Simulation summary

Formula	Case	Theory	Remark	Result
In on Si's site with added H near the interface of SiO2 on Si(001) (model 3)	3.4 Å into the Si from interface 1	HSE06	one site in one model	net magnetic moment (spin only) in charge state 0 0.00 μB
Zn on Si's site near the interface of amorphous SiO2 on amorphous InGaZnO4	1.0 Å into the amorphous SiO2 from interface 1, at a site bonded to 4 O	HSE06	one site in one model	net magnetic moment (spin only) in charge state +2 2 μB; length of the shortest bond formed by the Zn atom, with O, charge state +2 1.779 Å; net atomic charge on the Zn atom from IAO population analysis, charge state +2 1.50 e; maximum on-site spin moment from Hirshfeld partitioning, on O, charge state +2 0.98 μB
an O vacancy near the interface of SiO2 on the polar faces of Al0.25Ga0.75N	1.0 Å into the amorphous SiO2 from interface 1, the metal face, (0001), of Al0.25Ga0.75N against SiO2, at a site bonded to 1 Al + 1 Si	HSE06	one site in one model	net magnetic moment (spin only) in charge state +2 0.00 μB; shortest Si-Al distance across the vacancy in charge state +2 5.16 Å
interstitial H near the interface of Al2O3 on cation-terminated In0.5Ga0.5As(001)	4.4 Å into the amorphous Al2O3 from interface 1, the upper cation-terminated (001) face of In0.5Ga0.5As against Al2O3, bonded to 1 O at charge +1, bonded to 1 Al at charge -1	HSE06	one site in one model	net magnetic moment (spin only) in charge state -1 0.00 μB; length of the shortest bond formed by the H atom, with Al, charge state -1 1.587 Å; net atomic charge on the H atom from IAO population analysis, charge state -1 -0.23 e
near-interface H_i at the GaN(0001)/pseudomorphic Al<sub>0.5</sub>Ga<sub>0.5</sub>N interface	2.4 Å into the Al0.5Ga0.5N from interface 1, the Ga face, (0001), of GaN against Al0.5Ga0.5N, bonded to 1 N at charge +1, bonded to 1 Al + 2 Ga at charge -1	HSE06	one site in one model	net magnetic moment (spin only) in charge state 0 1 μB; net atomic charge on the H atom from IAO population analysis, charge state 0 0.04 e; maximum on-site spin moment from Hirshfeld partitioning, on H, charge state 0 0.35 μB
interstitial O defect in the near-interface region of a SiO<sub>2</sub>/4H-SiC(1-100) stack	located 0.1 Å inside the amorphous SiO<sub>2</sub> layer from interface 2, coordinated by 1 C + 2 Si at charge +2 and by 2 Si at charge -2	HSE06	one site in one model; its rebonding leaves an atom further out short of a bond; its depth differs with its charge	net magnetic moment (spin only) in charge state -1 1 μB; length of the shortest bond formed by the O atom, with Si, charge state -1 1.583 Å; net atomic charge on the O atom from IAO population analysis, charge state -1 -0.94 e; maximum on-site spin moment from Hirshfeld partitioning, on C, charge state -1 0.55 μB
an O vacancy near the interface of orthorhombic HfO2(100) on amorphous SiO2	0.6 Å into the amorphous SiO2 from interface 1, at a site bonded to 1 Hf + 1 Si	HSE06	one site in one model	net magnetic moment (spin only) in charge state +1 1 μB; shortest Si-Hf distance across the vacancy in charge state +1 4.07 Å; maximum on-site spin moment from Hirshfeld partitioning, on Si, charge state +1 0.58 μB
C on O's site with added H near the interface of amorphous Al2O3 on amorphous InGaZn4O7	6.6 Å into the amorphous InGaZn4O7 from interface 1	HSE06	one site in one model; the passivant doesn't stay bonded at the defect	net magnetic moment (spin only) in charge state -1 0.00 μB
Sc on Hf's site near the interface of amorphous HfO2 on amorphous InGaZn4O7	0.7 Å into the amorphous HfO2 from interface 1, at a site bonded to 5 O	HSE06	one site in one model	net magnetic moment (spin only) in charge state -1 0.00 μB; length of the shortest bond formed by the Sc atom, with O, charge state -1 1.944 Å; net atomic charge on the Sc atom from IAO population analysis, charge state -1 1.30 e
Al_Zr defect near the interface between amorphous ZrO<sub>2</sub> and the amorphous Al<sub>2</sub>O<sub>3</sub> beneath it	at a depth of 2.7 Å in amorphous ZrO<sub>2</sub> from interface 1, 8-fold coordinated by O	HSE06	one site in one model	net magnetic moment (spin only) in charge state -1 0.00 μB; length of the shortest bond formed by the Al atom, with O, charge state -1 1.773 Å; net atomic charge on the Al atom from IAO population analysis, charge state -1 1.23 e
H_i near the a-La<sub>2</sub>O<sub>3</sub>/a-SiO<sub>2</sub> interface	host a-SiO<sub>2</sub>, depth from interface 2: 3.5 Å, bonded neighbors: 1 O at q = +1, 1 Si at q = -1	HSE06	one site in one model; its depth differs with its charge	net magnetic moment (spin only) in charge state -1 0.00 μB; length of the shortest bond formed by the H atom, with Si, charge state -1 1.456 Å; net atomic charge on the H atom from IAO population analysis, charge state -1 -0.15 e
F on As's site in free-standing monolayer arsenene (buckled honeycomb)	-	HSE06	the same atoms are lower as another defect; such sites, shapes and spins missed their lab check	N_↑ − N_↓ (q = -1) 1 μB; minimum F–As distance for defect charge -1 1.78 Å; net Bader charge of F in the -1 charge state -0.73 e
Si substituting for Hf, with H added, near the a-HfO<sub>2</sub>/a-InGaZnO<sub>4</sub> interface	2.6 Å from interface 1 on the amorphous HfO<sub>2</sub> side	HSE06	one site in one model	net magnetic moment (spin only) in charge state +3 0.00 μB
V_Si near the interface of HfO<sub>2</sub>-capped SiO<sub>2</sub> on Si(001)	4-fold Si-coordinated site in Si, 1.7 Å away from interface 1, where the upper Si(001) face meets SiO<sub>2</sub>	HSE06	one site in one model; the defect moves or rebonds away from this site	net magnetic moment (spin only) in charge state +1 1 μB; shortest Si···Si separation across the vacancy, charge state +1 3.01 Å; maximum on-site spin moment from Hirshfeld partitioning, on Si, charge state +1 0.53 μB
H interstitial near the interface of a-Al<sub>2</sub>O<sub>3</sub> and the (-201) face of β-phase Ga<sub>2</sub>O<sub>3</sub>	4.3 Å into the β-Ga2O3 from interface 1, bonded to 1 O at charge +1, bonded to 2 Ga at charge -1	HSE06	one site in one model	net magnetic moment (spin only) in charge state +1 0.00 μB; length of the shortest bond formed by the H atom, with O, charge state +1 0.967 Å; net atomic charge on the H atom from IAO population analysis, charge state +1 0.38 e
Ge dangling bond (backed by two Si and one Ge) with N in place of the Ge near the interface of SiO2 on relaxed Si0.75Ge0.25(001)	0.9 angstroms inside the Si<sub>0.75</sub>Ge<sub>0.25</sub> from interface 1	HSE06	one site in one model	net magnetic moment (spin only) in charge state -2 0.00 μB; length of the shortest bond formed by the N atom, with Si, charge state -2 1.634 Å; net atomic charge on the N atom from IAO population analysis, charge state -2 -1.16 e